DFT results

At the transition-state theory on optB88-vdW//r²SCAN+rVV10 (no better than guessing on published processes) level, the initial uptake of MoF6 with no inhibitor on bare Ta(110) against amorphous Si3N4 having 4.3 NH2 and 4.3 NH sites per nm² (p_precursor = 10 Pa) (remark: r2SCAN+rVV10 missed its lab check on sticking probabilities; first steps on ideal surfaces, not a film's selectivity; one patch of a glass that a learned potential made; the limits are for a further step that takes 1 s or no time; the slab has a lower form; this approach missed its lab check on selectivity; uptake on Ta(110) may be too high) shows a lower bound on the base-10 logarithm of the uptake rate on Ta(110) relative to Si3N4 at 550 °C of 1.4 and an upper bound of log_10(r_Ta(110)/r_Si3N4), r = uptake rate, at 550 °C of 2.4.